Calculated properties

crystal  system  theory  mean oxygen-aluminum bond length to the surface before the kick [Å]  q(O) of the kicked atom (Bader partitioning, before recoil) [e]  mean Bader charge ⟨q_Al⟩ of its bonding partners before the recoil [e]
initially clean Al(100) with 3.1 O atoms added per nm²  recoil ejection of O from the surface, outward normal impulse on an outermost oxygen atom bound to the surface via 3 aluminum neighbors, 1.27 nm² simulation cell at 0 K  r2SCAN meta-GGA  1.85  -1.75  1.11